DFT results

According to MACE-MPA-0 (machine-learned potential), F2 Ni1 O2 Sr2 (space group I4/mmm) has a K0 of 69 GPa. According to PBEsol, ordered Sn0.5Ge0.25Si0.25 (space group Fmm2) has a K0 of 50 GPa. According to GFN1-xTB (tight binding), Al3 As1 B1 P3 (space group Pmm2) has a K0 of 81 GPa. At the HSE06 level, Cu1 In4 Ir1 (space group P4/mmm) shows a K0 of 88 GPa. At the PBEsol level, ZnMoN2 (space group P63/mmc) shows a K0 of 276 GPa. At the PBEsol level, Mg3 Se2 Te1 (space group Imm2) shows a K0 of 43 GPa. At the rVV10 level, Ga3 I3 Se1 Te2 Zn3 (space group P31m) shows a K0 of 24 GPa. According to r2SCAN, Ca2Mg2SiGe (space group Pmc21) has a K0 of 52 GPa. According to SevenNet-l3i5 (machine-learned potential), Ca1 Hf1 La2 O6 (space group R3) has a K0 of 104 GPa. At the PET-OMAD-S (machine-learned potential) level, Ge2 Nb1 W1 (space group P-6m2) shows a K0 of 176 GPa. At the PBEsol level, Ca1 Cl1 Cs2 I3 (space group Immm) shows a K0 of 15 GPa. According to PET-OMat-S+D3(BJ) (machine-learned potential), ordered Zn0.5Cd0.5Se0.5Te0.25S0.25 (space group P1) has a K0 of 54 GPa.